Simulation summary

[PET-OMat-S (machine-learned potential)] Ca2Mg10AlGa3 [C2]: enthalpy of formation = -0.15 eV per atom
[PET-OMAD-S+D3(BJ) (machine-learned potential)] Hg2GeSiAs4 [I-4, No. 82], silver-on-mercury substitution (site 1 of 2), 1 in 8: energy of substitution = 0.30 eV
[r2SCAN] Cs2Po5 [C2/m], (001) surface, 5.3 Å film: ionization potential = 3.32 eV
[HSE06] K2YScTe8 [P422, No. 89]: volumetric mass density = 5.110 g/cc, average distance from each atom to its closest neighbor = 2.994 Å, a-axis lattice constant = 6.755 Å, c = 8.780 Å, average nearest-neighbor distance around Sc (CN = 8) = 3.077 Å, average nearest-neighbor distance around Y (CN = 8) = 3.195 Å
[PBEsol] MnRhAs (11-20) surface [P63mc, No. 186], 4.0 Å film: mean density of states in a window of roughly ±0.2 eV centred on EF = 0.813 states/eV per atom, spin polarization near EF = -14.39 %, largest local spin magnetic moment μ_spin = 3.816 μB
[r2SCAN] Ca3CuIn3Si2 [P-62m, No. 189]: enthalpy of formation = -0.47 eV per atom
[HISS] SnZnSSe, bromine-on-selenium substitution in a sheet, 11.1% Br (remark: doubtful): total magnetic moment per cell = 1 μB
[LDA] AuPS2, neutral antisite sulfur on the phosphorus sublattice in a sheet, 32-atom cell, from the pure elements (remark: doubtful: it includes the strain energy of another functional's geometry): defect formation energy = 1.61 eV